Calculated properties

FeMnB2 in Pmn2_1 / PET-OMat-S (machine-learned potential) / mean atomic volume 8 A^3/atom
ZrTiN2 in P4/nmm, 2 + 2 superlattice / MACE-MPA-0 (machine-learned potential) / mean atomic volume 11 A^3/atom